Calculated properties

HSE06 on r2SCAN geometries predicts that an O atom (bonded to 1 In and 2 Ga; 3.66 Å from the defect) at an O vacancy (charge +2; the missing O was bonded to 3 Ga; nearest metals Ga at 1.8 Å, Ga at 2.1 Å, Ga at 2.8 Å, In at 3.1 Å and Ga at 3.5 Å) in amorphous In-Ga-O with In:Ga = 1:2 (remark: such values missed their lab check; a learned potential made the glass) has a ¹⁷O quadrupole coupling constant (C_Q) of -3.77 MHz.
LAK on r2SCAN geometries gives an O atom (neighbours In at 2.06 Å (which has 5 O), In at 2.18 Å (6 O), In at 2.19 Å (5 O), In at 2.25 Å (5 O); 2.39 Å from the defect) at an O vacancy holding two H (charge 0; as two H on metals; the missing O was bonded to 4 In; nearest metals In at 1.9 Å, In at 2.1 Å, In at 2.4 Å, In at 2.6 Å and In at 3.4 Å) in amorphous In-Zn-O with In:Zn = 2:1 (remark: such values missed their lab check; a learned potential made the glass) a ¹⁷O quadrupole coupling constant (C_Q) of 1.81 MHz and a quadrupolar asymmetry of 0.57.
r2SCAN predicts that an O atom (bonded to 1 In and 2 Ga; 3.19 Å from the defect) at interstitial H (charge -1; as a hydroxyl; nearest metals Ga at 2.5 Å, Ga at 2.5 Å, Ga at 2.7 Å, Ga at 2.9 Å and Zn at 2.9 Å) in a-In–Ga–Zn–O with cation ratio In:Ga:Zn = 1:4:1 (remark: such values missed their lab check; a learned potential made the glass; metals trap two of the electrons, and in HSE06 such forms are almost never as stable as charge +1; includes a lasting rearrangement of the glass) has a ¹⁷O quadrupole coupling constant (C_Q) of 5.33 MHz and a quadrupolar asymmetry of 0.60.
LAK on r2SCAN geometries gives an O atom (bonded to 2 In and 2 Zn; 3.57 Å from the defect) at interstitial H (charge -1; as a hydroxyl; nearest metals Zn at 2.4 Å, Zn at 2.5 Å, Zn at 2.6 Å, Zn at 2.8 Å and In at 3.3 Å) in amorphous In-Zn-O with In:Zn = 1:1 (remark: such values missed their lab check; a learned potential made the glass; it may ionize in a larger cell; metals trap two of the electrons, and in HSE06 such forms are almost never as stable as charge +1) a ¹⁷O quadrupole coupling constant (C_Q) of 0.96 MHz.
HSE06 on r2SCAN geometries gives an O atom (bonded to 2 In and 2 Zn; 2.93 Å from the defect) at an O vacancy holding two H (charge 0; as two H on metals; the missing O was bonded to 4 Zn; nearest metals Zn at 1.9 Å, Zn at 1.9 Å, Zn at 1.9 Å, Zn at 2.2 Å and Ga at 3.5 Å) in a-In–Ga–Zn–O with cation ratio In:Ga:Zn = 5:1:6 (remark: such values missed their lab check; a learned potential made the glass) a ¹⁷O quadrupole coupling constant (C_Q) of -1.81 MHz.
r2SCAN with semicore states predicts that an O atom (bonded to 2 Ga and 1 Zn at 1.85 to 1.95 Å) in amorphous Ga-Zn-O with Ga:Zn = 5:1 (defect-free, quenched sample 6) (remark: such values missed their lab check; a learned potential made the glass) has a ¹⁷O quadrupole coupling constant (C_Q) of 5.67 MHz.
r2SCAN with semicore states predicts that an O atom (bonded to 2 In and 1 Ga at 1.97 to 2.17 Å) in amorphous In-Ga-O with In:Ga = 3:1 (defect-free, quenched sample 7) (remark: such values missed their lab check; a learned potential made the glass) has a ¹⁷O quadrupole coupling constant (C_Q) of 4.62 MHz.
HSE06 on r2SCAN geometries predicts that an O atom (bonded to 1 Ga and 3 Zn; 3.91 Å from the defect) at interstitial H (charge +1; as a hydroxyl; nearest metals Zn at 2.3 Å, Ga at 2.4 Å, Zn at 2.5 Å, Ga at 2.6 Å and Zn at 3.1 Å) in amorphous In-Ga-Zn oxide (In:Ga:Zn = 1:1:4) (remark: such values missed their lab check; a learned potential made the glass; includes a lasting rearrangement of the glass) has a ¹⁷O quadrupole coupling constant (C_Q) of 2.90 MHz.
r2SCAN predicts that an O atom (bonded to 1 In and 3 Zn; 3.18 Å from the defect) at an O vacancy (charge +2; the missing O was bonded to 2 In and 2 Zn; nearest metals Zn at 2.2 Å, Zn at 2.7 Å, In at 2.8 Å, In at 3.0 Å and Zn at 3.1 Å) in amorphous In-Zn-O with In:Zn = 1:2 (remark: such values missed their lab check; a learned potential made the glass) has a ¹⁷O quadrupole coupling constant (C_Q) of -2.81 MHz and a quadrupolar asymmetry of 0.80.
HSE06 on r2SCAN geometries gives an O atom (bonded to 4 In; 2.57 Å from the defect) at interstitial H (charge +1; as a hydroxyl; nearest metals In at 2.5 Å, In at 2.7 Å, In at 2.7 Å, In at 2.8 Å and In at 2.9 Å) in amorphous In-Ga oxide (In:Ga = 2:1) (remark: such values missed their lab check; a learned potential made the glass) a ¹⁷O quadrupole coupling constant (C_Q) of 1.82 MHz.
LAK on r2SCAN geometries predicts that an O atom (bonded to 2 Ga and 1 Zn at 1.79 to 1.96 Å) in amorphous Ga-Zn-O with Ga:Zn = 2:1 (defect-free, quenched sample 4) (remark: such values missed their lab check; a learned potential made the glass) has a ¹⁷O quadrupole coupling constant (C_Q) of 5.05 MHz.
HSE06 on r2SCAN geometries gives an O atom (bonded to 1 In, 1 Ga and 1 Zn; 2.71 Å from the defect) at interstitial H (charge -1; as H on metal; nearest metals In at 1.9 Å, In at 2.0 Å, Ga at 2.7 Å, In at 3.1 Å and Zn at 3.2 Å) in a-In–Ga–Zn–O with cation ratio In:Ga:Zn = 2:3:1 (remark: such values missed their lab check; a learned potential made the glass; usually not the lowest form at this charge; includes a lasting rearrangement of the glass) a ¹⁷O quadrupole coupling constant (C_Q) of 5.41 MHz.
r2SCAN gives an O atom (bonded to 3 In and 1 Ga; 2.46 Å from the defect) at an O vacancy holding one H (charge -1; as H on metal; the missing O was bonded to 1 In and 2 Ga; nearest metals Ga at 1.6 Å, Ga at 1.6 Å, In at 2.3 Å, In at 3.4 Å and Ga at 3.6 Å) in amorphous In-Ga-O with In:Ga = 1:1 (remark: such values missed their lab check; a learned potential made the glass; metals trap two of the electrons, and in HSE06 such forms are almost never as stable as charge +1) a ¹⁷O quadrupole coupling constant (C_Q) of -3.04 MHz and a quadrupolar asymmetry of 0.80.
HSE06 on r2SCAN geometries gives an O atom (bonded to 1 In, 1 Ga and 2 Zn; 3.59 Å from the defect) at an O vacancy holding two H (charge 0; as two H on metals; the missing O was bonded to 3 In and 1 Ga; nearest metals In at 2.1 Å, Ga at 2.2 Å, In at 2.4 Å, In at 2.4 Å and Ga at 3.7 Å) in a-In–Ga–Zn–O with cation ratio In:Ga:Zn = 3:2:1 (remark: such values missed their lab check; a learned potential made the glass; the sign means little, as η is near 1) a ¹⁷O quadrupole coupling constant (C_Q) of 3.20 MHz.
HSE06 on r2SCAN geometries gives an O atom (bonded to 2 In and 1 Ga; 3.21 Å from the defect) at an O vacancy holding two H (charge +2; as one H on metal and a hydroxyl; the missing O was bonded to 2 In and 2 Zn; nearest metals In at 2.1 Å, In at 2.1 Å, Zn at 2.2 Å, Zn at 2.5 Å and Ga at 3.4 Å) in a-InGaZnO4 (cooling rate 3 K/ps) (remark: such values missed their lab check; a learned potential made the glass) a ¹⁷O quadrupole coupling constant (C_Q) of 4.04 MHz.
HSE06 on r2SCAN geometries predicts that an O atom (bonded to 1 Ga and 3 Zn; 3.81 Å from the defect) at an O vacancy holding one H (charge +1; as H on metal; the missing O was bonded to 1 Ga and 3 Zn; nearest metals Zn at 1.7 Å, Zn at 2.3 Å, Zn at 2.5 Å, Zn at 2.6 Å and Ga at 3.3 Å) in amorphous Ga-Zn-O with Ga:Zn = 1:2 (remark: such values missed their lab check; a learned potential made the glass; includes a lasting rearrangement of the glass) has a ¹⁷O quadrupole coupling constant (C_Q) of -2.51 MHz.
LAK on r2SCAN geometries gives an O atom (bonded to 2 Ga and 2 Zn; to 2 Ga and 1 Zn without the defect; 3.90 Å from the defect) at an O vacancy (charge +2; the missing O was bonded to 2 Ga and 1 Zn; nearest metals Zn at 1.8 Å, Ga at 2.0 Å, Ga at 2.4 Å, Ga at 3.0 Å and Zn at 3.2 Å) in amorphous Ga-Zn-O with Ga:Zn = 1:1 (remark: such values missed their lab check; a learned potential made the glass) a ¹⁷O quadrupole coupling constant (C_Q) of 2.33 MHz.
LAK on r2SCAN geometries predicts that an O atom (bonded to 2 Ga and 1 Zn at 1.85 to 2.19 Å) in a-In–Ga–Zn–O with cation ratio In:Ga:Zn = 1:3:2 (defect-free, quenched sample 8) (remark: such values missed their lab check; a learned potential made the glass) has a ¹⁷O quadrupole coupling constant (C_Q) of -3.13 MHz.
LAK on r2SCAN geometries predicts that an O atom (bonded to 2 In and 2 Zn; 3.36 Å from the defect) at interstitial H (charge +1; as a hydroxyl; nearest metals Zn at 2.5 Å, Zn at 2.5 Å, In at 2.7 Å, In at 2.7 Å and In at 2.7 Å) in a-In–Ga–Zn–O with cation ratio In:Ga:Zn = 1:1:2 (remark: such values missed their lab check; a learned potential made the glass; includes a lasting rearrangement of the glass) has a ¹⁷O quadrupole coupling constant (C_Q) of -2.86 MHz.
r2SCAN predicts that an O atom (bonded to 2 In and 2 Zn; 2.93 Å from the defect) at an O vacancy (charge +2; the missing O was bonded to 2 In and 2 Zn; nearest metals Zn at 2.2 Å, In at 2.3 Å, In at 2.5 Å, Zn at 2.5 Å and In at 3.4 Å) in a-In–Ga–Zn–O with cation ratio In:Ga:Zn = 10:1:1 (remark: such values missed their lab check; a learned potential made the glass) has a ¹⁷O quadrupole coupling constant (C_Q) of -2.08 MHz and a quadrupolar asymmetry of 0.52.
LAK on r2SCAN geometries gives an O atom (bonded to 1 In, 1 Ga and 2 Zn; 2.70 Å from the defect) at interstitial H (charge -1; as H on metal; nearest metals Zn at 1.7 Å, Ga at 1.9 Å, Ga at 2.8 Å, In at 2.8 Å and Zn at 2.9 Å) in a-In–Ga–Zn–O with cation ratio In:Ga:Zn = 1:3:6 (remark: such values missed their lab check; a learned potential made the glass; usually not the lowest form at this charge) a ¹⁷O quadrupole coupling constant (C_Q) of 1.70 MHz.
HSE06 on r2SCAN geometries gives an O atom (bonded to 2 Ga and 1 Zn; to 2 Ga and 2 Zn without the defect; 3.15 Å from the defect) at an O vacancy (charge +2; the missing O was bonded to 2 Ga and 1 Zn; nearest metals Ga at 2.5 Å, Zn at 2.7 Å, Ga at 2.7 Å, Ga at 2.9 Å and Ga at 3.1 Å) in a-In–Ga–Zn–O with cation ratio In:Ga:Zn = 1:2:1 (remark: such values missed their lab check; a learned potential made the glass) a ¹⁷O quadrupole coupling constant (C_Q) of 4.79 MHz.
HSE06 on r2SCAN geometries predicts that an O atom (neighbours Zn at 2.07 Å (which has 4 O), In at 2.10 Å (5 O), In at 2.27 Å (4 O), In at 2.29 Å (6 O); 1.7 Å from the defect) at an O vacancy (charge +2; the missing O was bonded to 2 In and 2 Zn; nearest metals In at 2.0 Å, In at 2.2 Å, Zn at 2.6 Å, Zn at 2.9 Å and Zn at 3.1 Å) in a-In–Ga–Zn–O with cation ratio In:Ga:Zn = 3:1:1 (remark: such values missed their lab check; a learned potential made the glass; includes a lasting rearrangement of the glass) has a ¹⁷O quadrupole coupling constant (C_Q) of 1.59 MHz and a quadrupolar asymmetry of 0.56.
HSE06 on r2SCAN geometries gives an O atom (bonded to 2 In and 2 Zn; 2.56 Å from the defect) at interstitial H (charge -1; as a hydroxyl; nearest metals Zn at 2.5 Å, Zn at 2.6 Å, Zn at 2.7 Å, Zn at 2.7 Å and In at 2.9 Å) in amorphous In-Zn-O with In:Zn = 1:3 (remark: such values missed their lab check; a learned potential made the glass; it may ionize in a larger cell; metals trap two of the electrons, and in HSE06 such forms are almost never as stable as charge +1; includes a lasting rearrangement of the glass) a ¹⁷O quadrupole coupling constant (C_Q) of -3.08 MHz.
HSE06 on r2SCAN geometries predicts that an O atom (bonded to 2 In and 2 Zn; 3.78 Å from the defect) at an O vacancy holding one H (charge +1; as H on metal; the missing O was bonded to 2 In and 2 Zn; nearest metals Zn at 1.8 Å, In at 2.0 Å, In at 2.5 Å, Zn at 2.7 Å and In at 3.5 Å) in amorphous In-Ga-Zn oxide (In:Ga:Zn = 2:1:3) (remark: such values missed their lab check; a learned potential made the glass) has a ¹⁷O quadrupole coupling constant (C_Q) of 2.46 MHz.
HSE06 on r2SCAN geometries gives an O atom (bonded to 1 In, 1 Ga and 2 Zn; 3.00 Å from the defect) at an O vacancy holding one H (charge -1; as H on metal; the missing O was bonded to 3 In and 1 Zn; nearest metals In at 1.6 Å, In at 2.0 Å, Zn at 2.1 Å, In at 2.7 Å and In at 3.4 Å) in a-In–Ga–Zn–O with cation ratio In:Ga:Zn = 5:1:3 (remark: such values missed their lab check; a learned potential made the glass; it may ionize in a larger cell; metals trap two of the electrons, and in HSE06 such forms are almost never as stable as charge +1) a ¹⁷O quadrupole coupling constant (C_Q) of -2.43 MHz.
r2SCAN with semicore states gives an O atom (bonded to 3 Ga at 1.86 to 1.90 Å) (the 3rd highest in coupling of 4 such) in amorphous Ga2O3 (defect-free, quenched sample 7) (remark: such values missed their lab check; a learned potential made the glass) a ¹⁷O quadrupole coupling constant (C_Q) of 5.96 MHz.
HSE06 on r2SCAN geometries predicts that an O atom (bonded to 3 Ga; to 1 In and 2 Ga without the defect; 3.96 Å from the defect) at an O vacancy (charge +2; the missing O was bonded to 3 Ga; nearest metals Ga at 2.1 Å, Ga at 2.4 Å, Ga at 3.0 Å, Ga at 3.1 Å and Ga at 3.6 Å) in amorphous In-Ga-O with In:Ga = 1:5 (remark: such values missed their lab check; a learned potential made the glass; includes a lasting rearrangement of the glass) has a ¹⁷O quadrupole coupling constant (C_Q) of 2.81 MHz.
LAK on r2SCAN geometries predicts that an O atom (bonded to 2 In and 1 Zn; 3.63 Å from the defect) at an O vacancy holding one H (charge +1; as H on metal; the missing O was bonded to 3 In; nearest metals In at 2.0 Å, In at 2.3 Å, In at 2.3 Å, Zn at 3.0 Å and In at 3.4 Å) in amorphous In-Zn oxide (In:Zn = 5:1) (remark: such values missed their lab check; a learned potential made the glass) has a ¹⁷O quadrupole coupling constant (C_Q) of 3.10 MHz.
r2SCAN gives an O atom (bonded to 2 In and 2 Zn; to 2 In, 1 Ga and 1 Zn without the defect; 3.93 Å from the defect) at an O vacancy with one H 2.1 Å away (charge -1; as H on metal; the missing O was bonded to 3 In and 1 Zn; the metals nearest to the vacant site are Zn at 1.7 Å, In at 1.7 Å, In at 2.1 Å, In at 2.6 Å and Zn at 3.6 Å) in a-In–Ga–Zn–O with cation ratio In:Ga:Zn = 2:1:2 (remark: such values missed their lab check; a learned potential made the glass; it may ionize in a larger cell; metals trap two of the electrons, and in HSE06 such forms are almost never as stable as charge +1) a ¹⁷O quadrupole coupling constant (C_Q) of 2.88 MHz and a quadrupolar asymmetry of 0.44.